DFT results

Calculations on hexagonal AlBe (space group #187) (at 8 GPa) with r2SCAN meta-GGA yield a N(E) within ~0.2 eV of EF of 0.362 states/eV per atom and a Fermi velocity averaged over the Fermi surface of 12.35 10⁵ m/s.
Calculations on tetragonal Sn₂AuCu₂Ag (space group #107) with WC yield a N(E) within ~0.2 eV of EF of 0.316 states/eV per atom.
Calculations on cubic InPr₃O (space group #221) with r2SCAN+rVV10 yield a N(E) within ~0.2 eV of EF of 2.199 states/eV per atom, a degree of spin polarisation around EF of 87.11 % and a maximum spin magnetic moment on a single atom of 2.189 μ_B.
With GGA-PBE, we obtain for rhombohedral Sb (space group #166) (at 1.5 GPa) (remark: doubtful: the k-mesh, or the interpolation on it, may be too coarse) a N(E) within ~0.2 eV of EF of 0.065 states/eV per atom.
Calculations on rock salt ZrC (space group #225) with revPBE yield a N(E) within ~0.2 eV of EF of 0.153 states/eV per atom and a Fermi velocity averaged over the Fermi surface of 5.659 10⁵ m/s.
Calculations on rutile NbO₂ with revPBE yield a N(E) within ~0.2 eV of EF of 0.518 states/eV per atom.
With GGA-PBEsol, we obtain for Co2Ni2GeSi3 (space group Pm) (+1.5% biaxial strain in the (001) plane) a N(E) within ~0.2 eV of EF of 0.383 states/eV per atom.
With r2SCAN meta-GGA, we obtain for tetragonal CrZrN₂ (space group #123) (+2.25% biaxial strain in the (001) plane) a N(E) within ~0.2 eV of EF of 0.348 states/eV per atom, a Fermi velocity averaged over the Fermi surface of 5.555 10⁵ m/s, a degree of spin polarisation around EF of 47.54 %, a maximum spin magnetic moment on a single atom of 3.212 μ_B, an elastic strain energy of 15.21 meV/atom and an average of the two in-plane principal stresses (tension taken as positive) of 9.488 GPa.
With GGA-PBE, we obtain for FeB-type TiSi (-3% uniaxial strain along [100], other dimensions held) a N(E) within ~0.2 eV of EF of 0.300 states/eV per atom, an elastic strain energy of 9.523 meV/atom and an axial stress under uniaxial loading (tensile positive) of -7.075 GPa.
With optB88-vdW, we obtain for tetragonal AuCs₂F₄ (space group #139) a N(E) within ~0.2 eV of EF of 0.412 states/eV per atom.
With GGA-PBE, we obtain for cubic TlScGe (space group #216) a N(E) within ~0.2 eV of EF of 0.904 states/eV per atom and a Fermi velocity averaged over the Fermi surface of 4.182 10⁵ m/s.
Calculations on cubic Cd₃Y (space group #225) with optB88-vdW yield a N(E) within ~0.2 eV of EF of 0.351 states/eV per atom and a Fermi velocity averaged over the Fermi surface of 7.996 10⁵ m/s.
With GGA-PBEsol, we obtain for rhombohedral InHg (space group #166) (+2.4% biaxial strain in the (0001) plane) a N(E) within ~0.2 eV of EF of 0.432 states/eV per atom, a Fermi velocity averaged over the Fermi surface of 12.65 10⁵ m/s and an average of the two in-plane principal stresses (tension taken as positive) of 1.003 GPa.
With GGA-PBE, we obtain for hexagonal Ru₃Pd₃GeSi₂ (space group #174) (on the lattice of Pd3Ni3GeSi2) a N(E) within ~0.2 eV of EF of 0.875 states/eV per atom.
Calculations on orthorhombic PbSiCSn (space group #25) (on the lattice of GeSiCSn) with GGA-PBE yield a N(E) within ~0.2 eV of EF of 0.272 states/eV per atom.
With DFT-LDA, we obtain for tetragonal AuCs₂AsI₆ (space group #123) (on the lattice of Cs2AuSbI6) (remark: doubtful) a N(E) within ~0.2 eV of EF of 0.312 states/eV per atom.
Calculations on hexagonal ZrN (space group #194) (-1% uniaxial strain along [0001]) with r2SCAN meta-GGA yield a N(E) within ~0.2 eV of EF of 0.250 states/eV per atom, an elastic strain energy of 1.944 meV/atom and an axial stress under uniaxial loading (tensile positive) of -5.167 GPa.
With PBE+D3(BJ)+SOC, we obtain for CuPt-type Ga₂SbAs a N(E) within ~0.2 eV of EF of 0.049 states/eV per atom.
With MS2, we obtain for a freestanding sheet of WTaTe₄ (+2% biaxial strain in its plane) a N(E) within ~0.2 eV of EF of 0.636 states/eV per atom, an elastic strain energy of 7.433 meV/atom and an average in-plane stress σ2D (+ tensile, − compressive) of 1.610 N/m.
With GGA-PBEsol, we obtain for monoclinic Ti₂ZrNbSi₄ (space group #6) a N(E) within ~0.2 eV of EF of 0.452 states/eV per atom.
With r2SCAN meta-GGA, we obtain for Pb2TiTaO6 (space group P4/mmm) a N(E) within ~0.2 eV of EF of 0.256 states/eV per atom, a degree of spin polarisation around EF of 55.76 % and a maximum spin magnetic moment on a single atom of 0.596 μ_B.
Calculations on trigonal InAgAu₂ (space group #156) with MS2 yield a N(E) within ~0.2 eV of EF of 0.237 states/eV per atom and a Fermi velocity averaged over the Fermi surface of 10.48 10⁵ m/s.
Calculations on orthorhombic NiYC₂ (space group #38) (-2% biaxial strain in the (001) plane) with GGA-PBEsol yield a N(E) within ~0.2 eV of EF of 0.354 states/eV per atom, a Fermi velocity averaged over the Fermi surface of 3.342 10⁵ m/s, an elastic strain energy of 9.174 meV/atom and an average of the two in-plane principal stresses (tension taken as positive) of -6.253 GPa.
With GGA-PBEsol, we obtain for MgCu4O5 (space group R-3m) a N(E) within ~0.2 eV of EF of 0.731 states/eV per atom and a maximum spin magnetic moment on a single atom of 0.000 μ_B.
Calculations on orthorhombic NiPtCoAl (space group #47) (-2% uniaxial strain along [001]) with GGA-PBEsol yield a N(E) within ~0.2 eV of EF of 1.016 states/eV per atom, a Fermi velocity averaged over the Fermi surface of 2.429 10⁵ m/s, a degree of spin polarisation around EF of -54.42 %, a maximum spin magnetic moment on a single atom of 1.187 μ_B, an elastic strain energy of 1.973 meV/atom and an axial stress under uniaxial loading (tensile positive) of -2.535 GPa.
With DFT-LDA, we obtain for half-Heusler LuPtBi (space group F-43m) (remark: doubtful) a N(E) within ~0.2 eV of EF of 0.057 states/eV per atom.
With PBE+SOC, we obtain for hexagonal HfSe₂ (space group #194) (remark: doubtful) a N(E) within ~0.2 eV of EF of 0.162 states/eV per atom.
Calculations on tetragonal TaTiBa₂O₆ (space group #123) (-2.25% biaxial strain in the (001) plane) with rev-vdW-DF2 yield a N(E) within ~0.2 eV of EF of 0.228 states/eV per atom.
Calculations on tetragonal Ga₂PC₂ (space group #139) with GGA-PBEsol yield a N(E) within ~0.2 eV of EF of 0.356 states/eV per atom.
With GGA-PBE, we obtain for hexagonal ZrHfN₂ (space group #187) (+1.6% biaxial strain in the (0001) plane) a N(E) within ~0.2 eV of EF of 0.257 states/eV per atom, an elastic strain energy of 10.66 meV/atom and an average of the two in-plane principal stresses (tension taken as positive) of 9.052 GPa.
With DFT-LDA, we obtain for rhombohedral NiPtSi₄ (space group #166) (at 2.5 GPa) a N(E) within ~0.2 eV of EF of 0.322 states/eV per atom.
With PW91, we obtain for double perovskite OsLiBa₂O₆ a N(E) within ~0.2 eV of EF of 0.518 states/eV per atom.